Computed values

According to HSE06-D3(BJ)//r2SCAN+rVV10, the etch step (*N)3SiF + HF(g) + HF(g) → (*N)2SiF2 + *NH + HF(g) (HF breaking the Si-N back bond, with a second HF as the proton's relay) on amorphous Si<sub>3</sub>N<sub>4</sub> slab bearing 4.3 NH<sub>2</sub> and 4.3 NH per square nanometer of surface (Si site with initial bond lengths Si-F 1.61 Å and Si-N 1.74, 1.74, 1.75 Å, breaking the 1.74 Å bond, 1.16 nm² cell) (remark: r2SCAN+rVV10 missed its lab check on barriers; a barrierless path may exist; a higher saddle may lie on the way; a lower path may exist; its edge-sharing tetrahedra may be unusually reactive; one patch of a glass that a learned potential made; one site of one small amorphous model; the surface is metastable, as it has a lower form) has a transition-state energy (relative to the separated reactants) of 0.63 eV and a reverse barrier (from the adsorbed products) of 2.08 eV.
At the HSE06-D3(BJ)//r2SCAN+rVV10 with a CCSD(T) cluster correction level, the etch step (*O)2SiF(OH) + HF(g) + NH3(g) → (*O)2SiF2 + H2O(g) + NH3(g) (HF replacing OH, with NH3 as the proton's relay) on OH-terminated α-quartz SiO<sub>2</sub>(0001) (geminal silanols, 9.7 OH/nm²) (in-plane cell area of 1.44 nm²) (remark: r2SCAN+rVV10 missed its lab check on barriers; a higher saddle may lie on the way; the saddle covers only a later part of the step; the saddle may be that of another motion) shows a transition-state energy (relative to the separated reactants) of -0.46 eV.
According to PBE0-D3(BJ) on r2SCAN+rVV10 geometries, the reaction Si-C + CH3OH → Si-OCH3 + H-C of one molecule with one Si-C bond in amorphous SiBCN with 8 at.% H (Si<sub>28</sub>B<sub>24</sub>N<sub>54</sub>C<sub>8</sub>H<sub>10</sub> model) (site selected as typical, Si–C distance 1.81 Å, first shell of 2 N and 2 C for the attacked Si, 2 B and 2 Si for the leaving C, Si–C–neighbor angles 81°, 104°, 132°) (remark: barely checked against measurements; the glass is a bond-switching model; other bonds change too; this glass's gap and easiest reactions may be those of defects; probably about 0.2 eV too low, to judge by coupled cluster on molecules; the attacked bond doesn't fully break) has a transition-state energy (relative to the free gas and the empty glass) of 1.97 eV and an activation barrier (from the molecule's lowest state beside the bond) of 2.78 eV.
According to PBE0-D3(BJ) on r2SCAN+rVV10 geometries, the reaction Ga-O + NH3 → Ga-NH2 + H-O of one molecule with one Ga-O bond in InGaZnO<sub>4</sub> glass (mean value for 3 representative bonds) (remark: barely checked against measurements; a learned potential made the glass; probably about 0.2 eV too low, to judge by coupled cluster on molecules; the search is unsure in glasses with a metal; at some sites the attacked bond doesn't fully break; at some sites it includes a lasting rearrangement of the glass) has a transition-state energy (relative to the free gas and the empty glass) of 2.22 eV.
At the rev-vdW-DF2 on r2SCAN+rVV10 geometries level, the reaction Si-C + HCl → Si-Cl + H-C of one molecule with one Si-C bond in hydrogenated amorphous silicon carbide (SiC:H) with 42% H (modelled as Si40C44H60) (at one 1.88 Å bond picked for a low transition state, with the attacked Si bonded to 3 C and 1 Si, and the leaving C to 2 H and 2 Si at angles of 111°, 111° and 112° to the bond) (remark: barely checked against measurements; the glass is a bond-switching model; probably about 0.2 eV too low, to judge by coupled cluster on molecules) shows a transition-state energy (relative to the free gas and the empty glass) of 0.65 eV and an activation barrier (from the molecule's lowest state beside the bond) of 0.96 eV.
At the r2SCAN+rVV10 level, the reaction Zr-O + H2S → Zr-SH + H-O of one molecule with one Zr-O bond in ZrO<sub>2</sub> glass (one scissile bond of 2.01 Å selected for a low-lying transition state, with 6 O around the target Zr and 3 Zr around the leaving O, whose other bonds are at 99° and 151° to it) (remark: barely checked against measurements; a learned potential made the glass; other bonds change too; probably about 0.2 eV too low, to judge by coupled cluster on molecules; the search is unsure in glasses with a metal; the highest of 2 saddles; the attacked bond doesn't fully break; a higher saddle may lie on the way) shows a transition-state energy (relative to the free gas and the empty glass) of 1.15 eV.